Computed values

1. the reaction Co(CO)2(NO)* → Co(CO)(NO)* + CO* on Co(0001): rev-vdW-DF2 Co–C distance in the transition state, breaking bond 2.25 Å, magnitude of the TS imaginary frequency with the slab atoms held fixed 72 1/cm, Bader charge on the adsorbate in the transition state (net) -1.41 e, ZPE(TS) − ZPE(reactant state) -0.09 eV